## the gas-phase dissociative electron attachment e⁻ + RuF2(NH2) → RuF2 + NH2⁻
r2SCAN-D4//ωB97X-D3(BJ) results
remark: not checked against measurements; a ground state's spin is unsure
thermochemical reaction threshold ΔE(0 K): 1.63 eV

## the reaction Ni(tmeda)(CH3)Cl* + H* → Ni(tmeda)Cl* + CH4* on Al/Ni-terminated NiAl(110), tmeda: tetramethylethylenediamine
RPBE//rev-vdW-DF2 results
remark: a bond is so stretched that an adsorbate may be little more than its pieces; a lower minimum lies just before the saddle
transition-state energy relative to the separately adsorbed reactants: 0.18 eV

## AuAl2 (Fm-3m), Al vacancy
PBEsol results
remark: the same calculation in r2SCAN missed its lab check on diffusion in compounds
E_mig: 0.99 eV
activation energy for diffusion (formation + migration), stoichiometric crystal at 300 °C: 2.60 eV

## amorphous InGaZnO4 with a low mass density of 5.24 g cm⁻³, H atom (of a hydroxyl; nearest O at 0.967 and 2.29 Å; its O has In at 2.12 Å (which has 5 O), Zn at 2.19 Å (5 O), In at 2.32 Å (5 O)) at interstitial H (charge -1; as a hydroxyl; nearest metals Zn at 2.4 Å, In at 2.7 Å, Zn at 2.8 Å, In at 2.9 Å and In at 2.9 Å)
r²SCAN results
remark: such values missed their lab check, which had only other elements; a learned potential made the glass; it may ionize in a larger cell; metals trap two of the electrons, and in HSE06 such forms are almost never as stable as charge +1
²H C_Q: 0.294 MHz
ηQ: 0.03

## otherwise H-passivated 4H-SiC(000-1) surface with bilayer-high steps, reaction NH3(g) → NH2* + H* (dissociative adsorption) at two neighbouring atoms of a step's edge (bare Si and bare Si), 2.62 nm² cell
ωB97M-V//r2SCAN+rVV10 results
remark: r2SCAN+rVV10 missed its lab check on barriers; a spin crossing wasn't calculated
ΔE‡ (from the adsorbed state): 0.08 eV
energy barrier of the reverse step: 2.53 eV

## clean NiSi(010) (Pnma setting, b the shortest axis), C atom (in CH3; bonded to 3 H, and to Si of the surface; one of 2 alike) of reacted InMe3 (split into CH3In (on Ni and Si) and 2 × CH3 (on Si)), coverage 0.89 per nm²
r2SCAN ΔSCF on r2SCAN+rVV10 geometries results
remark: its lab check passed, but had no case like this; the thin slab distorts; the surface is metastable, as it has a lower form; other products may be lower
carbon 1s electron binding energy below the Fermi level after calibration against a single experimental peak: 283.58 eV

## an interstitial N2 molecule in amorphous In-Zn oxide (In:Zn = 1:1), Fermi level at the conduction band minimum, against N2 gas
HSE06 (relaxed in HSE06) results
remark: a learned potential made the glass; not checked against measurements; without dispersion
std. dev. of E_form over sites bordering voids at charge 0: 0.55 eV

## gaseous TiCl(NH2)2, name: diamidochlorotitanium
ωB97X-D3(BJ) results
q_Hirshfeld(Ti): 0.52 e
q_Hirshfeld(Cl): -0.24 e
charge on each amido ligand (Hirshfeld): -0.14 e
Hirshfeld atomic spin population of titanium: 0.99
Hirshfeld atomic spin population of chlorine: 0.01
Hirshfeld spin population on each NH2 ligand: 0.00

## isolated neutral S–As diatomic system, lowest electronic state found
scalar-relativistic r2SCAN results
energy separation of the two lowest-lying electronic configurations found at an internuclear distance of 0.35 Å: 0.29 eV
energy separation of the two lowest-lying electronic configurations found at an internuclear distance of 0.4 Å: 0.25 eV
energy separation of the two lowest-lying electronic configurations found at an internuclear distance of 0.45 Å: 0.55 eV
energy separation of the two lowest-lying electronic configurations found at an internuclear distance of 0.5 Å: 0.53 eV
energy separation of the two lowest-lying electronic configurations found at an internuclear distance of 0.6 Å: 0.25 eV
energy separation of the two lowest-lying electronic configurations found at an internuclear distance of 0.7 Å: 0.95 eV

## NH3-mediated Si–O bond scission in the SiO2 model cluster Si(OSiH3)3-OH in water, 3 further explicit waters, etchant at 1 mol/L, associative path
r2SCAN-D4/SMD//B3LYP-D4 results
remark: this method missed its lab check
G(INT3, adduct) − G(separated reactants) at 25 °C: 74.0 kJ mol⁻¹
relative Gibbs energy of TS4 (Si-O bond breaking, 25 °C, separated reactants set to zero): 82.0 kJ mol⁻¹

## reaction Ru(acac)3(g) + [Al(N(CH3)2)3]2(g) → Ru(s) + 2 Al(N(CH3)2)2(acac)(g) + Hacac(g) + 2 CH3NCH2(g) + 1/2 H2(g), Hacac: acetylacetone (enol), acac: acetylacetonate
ωB97M(2) with measured sublimation enthalpies results
remark: the same calculation in ωB97M-V missed its lab check
heat of reaction at 298 K (ΔH): 0.06 eV

## perovskite SrHfO3 with 1 Mg substituting for Hf and 1 O vacancy per 8 formula units, lowest arrangement found, stress-free, space group P1, pseudocubic axes a ≤ b ≤ c
r2SCAN+rVV10 results
remark: this method missed its lab check
soft-mode frequency (E ∥ a): 198 cm-1
polar soft-mode frequency ωSM along b: 252 cm-1
frequency of the c-polarised soft phonon: 215 cm-1
fraction of the a-axis ionic permittivity due to the soft mode: 0.12
soft-mode dielectric strength normalised to the sum over all polar phonons (E ∥ b): 0.15
soft-mode share of the c-axis lattice permittivity: 0.13